Simulation summary

| Compound | Symmetry | Theory | Remark | Average volume per atom [A^3/atom] |
|---|---|---|---|---|
| MgSnTe₂ | R-3m | r²SCAN | - | 29.5 |
| AgSbS | C2/m | SG4 | doubtful: it relaxed to a cell whose proportions differ from the given one's by over 8% | 22.2 |